First-principles data

1. Ti2WPdSi4 in Pm, #6: MACE-MPA-0 (machine-learned potential) (remark: doubtful: it relaxed to a cell whose proportions differ from the given one's by over 8%) bulk modulus K 141 GPa
2. spinel cadmium gallate: DFT-r2SCAN atomic volume 11.5 Å³/atom
3. BaHfNCl in R3m, #160: PET-MAD-S 1.6 (machine-learned potential) atomic volume 19.9 Å³/atom
4. TiMoSi2 in Pmm2, #25: RPBE (remark: doubtful: it includes the strain energy of another functional's geometry) formation energy from the elements -0.34 eV per atom
5. cubic antiperovskite Ba3NSb: DFT-PBEsol density ρ 5.526 g/cm^3, nearest-neighbor distance averaged over all atoms 2.967 Å, lattice parameter along the a axis 5.480 Å, mean distance d_avg of the 12 nearest atoms from the Sb site 3.875 Å
6. Ta2Nb2VN5 in Imm2: PET-OMAD-S (machine-learned potential) formation energy from the elements -1.16 eV per atom
7. In4TeSe2S in P3m1: PBE+D3(BJ) (remark: without LO-TO splitting) highest-frequency Γ mode without LO–TO splitting 244 cm-1
8. BaSrHf2O6 in Fm-3m, on the lattice of BaSrTi2O6: DFT-r2SCAN conduction-band effective mass 0.43 m₀